First-principles data

* interstitial C at the Σ23 (5 -14 3)/(-5 -13 6) asymmetric GB of bcc Mo, θ = 40.5°, position 3 in the MLIP stability order of 82 sites (most stable = 1), coverage of 0.66 solute atoms per nm²: r2SCAN meta-GGA (remark: not checked against measurements) binding energy relative to the solute's most stable bulk Mo site, negative when bound -2.31 eV